Computed values

- amorphous In-Ga-Zn oxide (In:Ga:Zn = 1:4:1), O atom (bonded to 1 In, 1 Ga and 1 Zn; 2.57 Å from the defect) at an O vacancy holding two H (charge 0; as two H on metals; the missing O was bonded to 1 In, 1 Ga and 1 Zn; nearest metals Ga at 1.7 Å, Zn at 2.1 Å, In at 2.3 Å, Ga at 3.3 Å and Ga at 3.7 Å): r2SCAN (remark: such values missed their lab check; a learned potential made the glass; the sign means little, as η is near 1) quadrupole coupling C_Q of ¹⁷O -4.26 MHz, field-gradient asymmetry η 0.90
- Ga vacancy near the pseudomorphic Al<sub>0.5</sub>Ga<sub>0.5</sub>N/GaN(0001) interface, 6.2 Å deep in GaN from interface 1, the Ga-polar (0001) face of GaN in contact with Al<sub>0.5</sub>Ga<sub>0.5</sub>N, 4-fold N coordinated: r2SCAN (remark: one site in one model; a metastable level in HSE06; the defect moves or rebonds away from this site; the same calculation in HSE06 missed its lab check) transition level above valence band of GaN (+3/+2) 0.33 eV